| compound | symmetry | method | result |
|---|---|---|---|
| Sm11Rh4Hg9 (2 3 0) | Cmmm | DFT (r2SCAN) | surface energy 1.03 J/m² |
| Gd3PS3 | Pm-3m | DFT (r2SCAN) | shear modulus 50 GPa; Young's modulus 125 GPa |
| Cs4Cd2GeSiTe8 | P-42m | r2SCAN+rVV10 | formation energy -0.77 eV per atom |
| Hf2TiPt3Zn3 (0 4 1) | Cmcm | DFT (r2SCAN) | work function 3.71 eV |
| Sr4TiTa3O12 (2 1 0) | Im-3m | DFT (r2SCAN) | surface energy 1.42 J/m² |
| GaAl3O6 | Pna21 | DFT (r2SCAN) | lattice thermal conductivity along a at 300 K by the Boltzmann equation in r2SCAN 7.61 W/(m K); lattice thermal conductivity along b at 300 K by the Boltzmann equation in r2SCAN 6.06 W/(m K); lattice thermal conductivity along c at 300 K by the Boltzmann equation in r2SCAN 6.10 W/(m K); free path beyond which half of the heat is carried at 300 K by the Boltzmann equation in r2SCAN 37.7 nm; mean lattice thermal conductivity with one isotope of each element at 300 K by the Boltzmann equation in r2SCAN 6.64 W/(m K); share of the heat-carrying phonons' scattering that is by four-phonon collisions at 300 K by the Boltzmann equation in r2SCAN 13.5 % |
| TlNbO2F2 | P31m | DD-RSH-CAM with spin-orbit coupling | theoretical band gap 5.43 eV |
| Bi6TeO12 | P-1 | DFT (r2SCAN) | magnetic moment 0.00 μB per atom |